[HSE] zincblende SiGe, +2.4% equibiaxial strain in (111): theoretical minimum vertical band gap = 1.925 eV, elastic strain energy = 15.66 meV atom⁻¹, direction-averaged in-plane stress σip (positive for tension) = 4.582 GPa
[DD-PBE0] rhombohedral potassium metaniobate (space group R3m, no. 160), ε_biax = +2.4% in the (11-20) plane, all other strains zero: theoretical minimum vertical band gap = 5.190 eV
[HSE] KLaS2 (space group R-3m), +3% uniaxial strain along [1-100], other dimensions held: theoretical minimum vertical band gap = 3.859 eV, elastic strain energy = 6.758 meV atom⁻¹, uniaxial stress (tension positive) = 2.418 GPa
[GGA-PBEsol] K2GaAlO4 (space group I-4, no. 82): theoretical minimum vertical band gap = 3.741 eV
[HISS] Sc2OS2 (space group Cmc2_1, no. 36): theoretical minimum vertical band gap = 3.472 eV
[PBEsol+D3] BAl3P3As (space group Pmm2, no. 25): theoretical minimum vertical band gap = 0.776 eV
[HSE] β-trigermanium tetranitride: theoretical minimum vertical band gap = 3.712 eV
[HSE] NaLuTe2 (space group R-3m, no. 166): theoretical minimum vertical band gap = 3.245 eV